First-principles data

AgBS2 (R3c), S on B's site / r²SCAN with HSE06 band edges / transition level above valence band (0/-1) 1.27 eV / transition level below conduction band (0/-1) 1.77 eV
DyRbS2 (R-3m, #166), Zr atom occupying a Dy lattice site / hybrid DFT (HSE06) (remark: further charges may be stable; 4f levels left out) / transition level above valence band (+1/0) 2.69 eV / transition level below conduction band (+1/0) 0.50 eV
BaP3 (C2/m, #12), Ge atom occupying a P lattice site, crystallographic site 4i, (x, y, z) = (0.41, 0, 0.02) / hybrid DFT (HSE06) / transition level above valence band (+1/0) 0.03 eV / transition level below conduction band (+1/0) 1.14 eV / transition level above valence band (0/-1) 0.41 eV / transition level below conduction band (0/-1) 0.76 eV
ZnCu2SiTe2S2 (C2, #5), interstitial H atom / r²SCAN with HSE06 band edges / transition level above valence band (+1/-1) 0.63 eV / transition level below conduction band (+1/-1) 1.15 eV
LiCuO (I4/mmm), C on O's site / hybrid DFT (HSE06) / transition level above valence band (0/-1) 1.19 eV / transition level below conduction band (0/-1) 1.11 eV
rhombohedral BaTiO3 (R3m), interstitial Cr / hybrid DFT (HSE06) / transition level above valence band (+6/+5) 0.12 eV / transition level below conduction band (+6/+5) 4.08 eV / transition level above valence band (+5/+3) 0.69 eV / transition level below conduction band (+5/+3) 3.51 eV / transition level above valence band (+3/+2) 1.68 eV / transition level below conduction band (+3/+2) 2.52 eV
ZnCa2O3 (Cmc21, #36), Al atom occupying a Zn lattice site / r²SCAN with HSE06 band edges / transition level above valence band (+1/0) 4.00 eV / transition level below conduction band (+1/0) 0.07 eV
alpha-Al2O3 (R-3c), C on Al's site next to La on Al's site / DFT (r2SCAN) (remark: C_Al–La_Al(-4) has rearranged away from the named sites; the host may rearrange around C_Al–La_Al(-4); C_Al–La_Al(-4) may not be converged; C_Al–La_Al(-5) can rearrange into a lower defect; C_Al–La_Al(-5) has rearranged away from the named sites; the host may rearrange around C_Al–La_Al(-5); C_Al–La_Al(-5) may not be converged) / transition level above valence band (-4/-5) 6.06 eV
elemental silicon-I, lattice vacancy next to substitutional C / hybrid DFT (HSE06) / transition level above valence band (+1/0) 0.21 eV / transition level below conduction band (+1/0) 0.93 eV / transition level above valence band (0/-1) 0.60 eV / transition level below conduction band (0/-1) 0.55 eV / transition level above valence band (-1/-2) 1.01 eV / transition level below conduction band (-1/-2) 0.13 eV
o-hafnium(IV) oxide (Pca21, #29), Mg atom occupying a Hf lattice site / PBE0 (remark: the host may rearrange around Mg_Hf(+1); the host may rearrange around Mg_Hf(0)) / transition level above valence band (+1/0) 1.15 eV
K2NiF4-type Ca2GeO4 (I4/mmm), Ge vacancy / hybrid DFT (HSE06) / transition level above valence band (+2/+1) 0.83 eV / transition level below conduction band (+2/+1) 4.26 eV
BaGe2As2 (P42mc, #105), Se atom occupying an As lattice site / hybrid DFT (HSE06) / transition level above valence band (+1/0) 0.69 eV / transition level below conduction band (+1/0) 0.01 eV
BiSiTe3 (P-31m), Se on Te's site / hybrid DFT (HSE06) / transition level above valence band (0/-2) 1.17 eV / transition level below conduction band (0/-2) 0.01 eV
ABW-type AlRbSiO4, F atom occupying an O lattice site, 4a (0.01, 0.41, 0.52) / r²SCAN with HSE06 band edges / transition level above valence band (+1/0) 5.12 eV / transition level below conduction band (+1/0) 1.13 eV / transition level above valence band (0/-1) 5.21 eV / transition level below conduction band (0/-1) 1.04 eV
CaZnC2O6 (R-3, #148), N atom occupying an O lattice site / hybrid DFT (HSE06) (remark: further charges may be stable) / transition level above valence band (0/-1) 2.86 eV / transition level below conduction band (0/-1) 3.32 eV
cubic Y2O3 (Ia-3), Ge on Y's site next to Ge on Y's site / hybrid DFT (HSE06) (remark: some electrons of Ge_Y–Ge_Y(-4) may be the host's own; the host may rearrange around Ge_Y–Ge_Y(-4)) / transition level above valence band (-2/-4) 5.21 eV / transition level below conduction band (-2/-4) 0.45 eV
Zr2CaTeO8 (Cmmm, #65), Zr antisite on the Te site / hybrid DFT (HSE06) (remark: further charges may be stable) / transition level above valence band (-1/-2) 0.94 eV / transition level below conduction band (-1/-2) 3.00 eV
zinc-blende GaP (F-43m), vacancy of Ga next to a vacancy of P / hybrid DFT (HSE06) / transition level above valence band (+2/+1) 0.06 eV / transition level below conduction band (+2/+1) 2.18 eV / transition level above valence band (+1/0) 0.35 eV / transition level below conduction band (+1/0) 1.89 eV / transition level above valence band (0/-2) 1.00 eV / transition level below conduction band (0/-2) 1.24 eV
BaTa2O6 (P-31m), Fe on Ta's site / r²SCAN with HSE06 band edges / transition level above valence band (+1/0) 0.61 eV / transition level below conduction band (+1/0) 5.32 eV / transition level above valence band (0/-1) 2.40 eV / transition level below conduction band (0/-1) 3.53 eV / transition level above valence band (-1/-2) 2.89 eV / transition level below conduction band (-1/-2) 3.04 eV
La2GaN3 (C2/c), Ga vacancy / r²SCAN with HSE06 band edges (remark: further charges may be stable) / transition level above valence band (+3/-3) 1.19 eV / transition level below conduction band (+3/-3) 1.44 eV
scheelite-type potassium tetraoxotechnetate(VII) (I41/a, #88), F atom occupying an O lattice site / r²SCAN with HSE06 band edges / transition level above valence band (+1/0) 3.01 eV / transition level below conduction band (+1/0) 1.76 eV
Sc2Se2S (C2/m), F on S's site / r²SCAN with HSE06 band edges / transition level above valence band (+1/0) 1.52 eV / transition level below conduction band (+1/0) 0.01 eV
ordered Ga0.25Al0.75N (Pm, #6), interstitial H atom / r²SCAN with HSE06 band edges / transition level above valence band (+1/-1) 3.03 eV / transition level below conduction band (+1/-1) 1.90 eV
CaCo2O4 (Pnma), O vacancy, site 4c at 0.08 0.25 0.57 / r²SCAN with HSE06 band edges / transition level above valence band (+1/0) 1.77 eV / transition level below conduction band (+1/0) 1.78 eV / transition level above valence band (0/-1) 2.29 eV / transition level below conduction band (0/-1) 1.27 eV
Cu2BaSe2 (Pnma, #62), Cu antisite on the Ba site / r²SCAN with HSE06 band edges / transition level above valence band (0/-1) 0.03 eV / transition level below conduction band (0/-1) 1.66 eV / transition level above valence band (-1/-3) 1.35 eV / transition level below conduction band (-1/-3) 0.33 eV
IrV3O9 (C2/c), Mo on V's site, site 4e at 0 0.47 0.25 / DD-RSH-CAM (remark: further charges may be stable) / transition level above valence band (+1/0) 0.88 eV / transition level below conduction band (+1/0) 1.60 eV
La3CuSiS7 (P63), N on S's site, site 6c at 0.12 0.59 0.28 / DD-RSH-CAM / transition level above valence band (+1/0) 0.32 eV / transition level below conduction band (+1/0) 2.73 eV / transition level above valence band (0/-1) 1.36 eV / transition level below conduction band (0/-1) 1.69 eV
ZnWN2 (P63/mmc), C on N's site / r²SCAN with HSE06 band edges / transition level above valence band (0/-1) 0.01 eV / transition level below conduction band (0/-1) 0.95 eV
alpha-stannous selenide, F atom occupying a Se lattice site / hybrid DFT (HSE06) (remark: further charges may be stable) / transition level above valence band (+1/0) 1.05 eV / transition level below conduction band (+1/0) 0.00 eV
2H-tungsten(IV) selenide, W vacancy next to a W vacancy / DFT (r2SCAN) (remark: the host may rearrange around v_W–v_W(-1)) / transition level above valence band (0/-1) 0.35 eV / transition level above valence band (-1/-2) 0.78 eV
brookite titanium(IV) oxide (Pbca, #61), Cl atom occupying an O lattice site, 8c site (0.18, 0.51, 0.35) / hybrid DFT (HSE06) (remark: further charges may be stable) / transition level above valence band (+1/0) 3.72 eV / transition level below conduction band (+1/0) 0.15 eV
β-gallium sesquioxide, Ir atom occupying a Ga lattice site, crystallographic site 4i, (x, y, z) = (0.34, 0, 0.19) / r²SCAN with HSE06 band edges / transition level above valence band (+2/+1) 1.25 eV / transition level below conduction band (+2/+1) 2.93 eV / transition level above valence band (+1/0) 2.43 eV / transition level below conduction band (+1/0) 1.75 eV; vs expt.: Ga2O3 (C2/m): defect level below the conduction band 2.25 eV (single crystal, for Ir, deep donor, Ir3+/Ir4+, Ga(II) site, optical threshold, photoinduced IR absorption)